We ran HSE06 on a complex of a Si atom occupying a Hf lattice site and an Al atom occupying a Hf lattice site in m-HfO<sub>2</sub> (charge 0, spin 1/2, about C1 symmetry, nucleus: O with 4 Hf at 2.14 to 2.32 Å, 2.49 Å from the atom with the most spin) (remark: a lower, rearranged state exists) and found that its ¹⁷O principal hyperfine coupling constant (smallest in magnitude) is -7.15 MHz, its intermediate-magnitude principal value of the ¹⁷O hyperfine tensor is -7.30 MHz, its principal component of A(¹⁷O) with the largest absolute value is -28.4 MHz and its core-polarisation term of the isotropic ¹⁷O HFCC is 5.63 MHz.

When Rh on Al's site in alpha-Al2O3 (R-3c) (charge +2, spin 1, about C1 symmetry, nucleus: O with 1 Rh at 1.84 Å and 3 Al at 1.93 to 2.11 Å, 1.84 Å from the atom with the most spin) is calculated with HSE06, the ¹⁷O principal hyperfine coupling constant (smallest in magnitude) is -12.2 MHz, the intermediate-magnitude principal value of the ¹⁷O hyperfine tensor is 13.6 MHz, the principal component of A(¹⁷O) with the largest absolute value is -40.2 MHz and the core-polarisation term of the isotropic ¹⁷O HFCC is 22.0 MHz.